CsTa8Si8N20 (space group P-6m2); r²SCAN; ρ 7.34 g/cc; energy relative to the most stable decomposition products 31 meV atom⁻¹; crystal binding energy relative to isolated atoms 6.60 eV/atom; total DOS at the Fermi energy 0.18 per eV per atom
Pa$_3$Co$_{20}$B$_6$ (space group Fm$\bar{3}$m); r²SCAN; ρ 10.39 g/cc; energy relative to the most stable decomposition products 72 meV atom⁻¹; crystal binding energy relative to isolated atoms 5.40 eV/atom; total DOS at the Fermi energy 1.00 per eV per atom
Ti10Mo6N15 (space group P4/mmm); r²SCAN; ρ 6.85 g/cc; crystal binding energy relative to isolated atoms 6.27 eV/atom; total DOS at the Fermi energy 0.38 per eV per atom
PdGeTe3 (space group R-3m); r2SCAN+rVV10; ρ 7.21 g/cc; energy relative to the most stable decomposition products 8 meV atom⁻¹; crystal binding energy relative to isolated atoms 3.43 eV/atom; total DOS at the Fermi energy 0.60 per eV per atom
Tl$_4$TiS$_4$ (space group P$\bar{4}$3m); r2SCAN+rVV10; ρ 6.52 g/cc; energy relative to the most stable decomposition products 88 meV atom⁻¹; crystal binding energy relative to isolated atoms 3.70 eV/atom
KNaGa$_2$Ti$_4$O$_{12}$ (space group C2/c); r2SCAN+rVV10; ρ 3.85 g/cc; energy relative to the most stable decomposition products 44 meV atom⁻¹; crystal binding energy relative to isolated atoms 5.96 eV/atom
Mn$_3$NiGe$_3$ (space group Pnma); r²SCAN; ρ 6.88 g/cc; energy relative to the most stable decomposition products 52 meV atom⁻¹; crystal binding energy relative to isolated atoms 3.89 eV/atom; total DOS at the Fermi energy 0.44 per eV per atom
ThTe$_2$ (space group P$\bar{6}$2m); r2SCAN+rVV10; ρ 8.62 g/cc; energy relative to the most stable decomposition products -44 meV atom⁻¹; crystal binding energy relative to isolated atoms 5.21 eV/atom; total DOS at the Fermi energy 0.05 per eV per atom
GdVSb17As5S36 (space group P1); r2SCAN+rVV10; ρ 4.41 g/cc; energy relative to the most stable decomposition products 30 meV atom⁻¹; crystal binding energy relative to isolated atoms 3.43 eV/atom
Ta$_3$Co$_6$Ga$_2$Al (space group Immm); r²SCAN; ρ 11.37 g/cc; energy relative to the most stable decomposition products -1 meV atom⁻¹; crystal binding energy relative to isolated atoms 5.54 eV/atom; total DOS at the Fermi energy 0.19 per eV per atom
Ba$_2$PdSn (space group Pmmn); r²SCAN; ρ 5.78 g/cc; crystal binding energy relative to isolated atoms 3.57 eV/atom; total DOS at the Fermi energy 0.299 per eV per atom
B2SO6 (space group P21/c); r2SCAN+rVV10; ρ 2.56 g/cc; crystal binding energy relative to isolated atoms 5.61 eV/atom
NiCrP$_2$S$_6$ (space group P2$_1$); r2SCAN+rVV10; ρ 3.19 g/cc; energy relative to the most stable decomposition products 59 meV atom⁻¹; crystal binding energy relative to isolated atoms 3.92 eV/atom
K$_4$Ba$_{10}$CuNb$_{15}$O$_{50}$ (space group P2/m); r²SCAN; ρ 5.37 g/cc; energy relative to the most stable decomposition products 26 meV atom⁻¹; crystal binding energy relative to isolated atoms 6.33 eV/atom
V$_5$O$_6$ (space group P3$_1$12); r²SCAN; ρ 5.25 g/cc; crystal binding energy relative to isolated atoms 6.13 eV/atom
RbNb$_5$O$_{13}$ (space group Pbcm); r²SCAN; ρ 4.81 g/cc; energy relative to the most stable decomposition products -9 meV atom⁻¹; crystal binding energy relative to isolated atoms 6.55 eV/atom